Mn2O3 (R-3c): theory against experiment

Lattice constant a. Calculations give 4.783 Å with PBEsol. Measurements give 5.04 Å (corundum).

Lattice constant c. Calculations give 13.6 Å with PBEsol. Experiment gives 14.12 Å (corundum).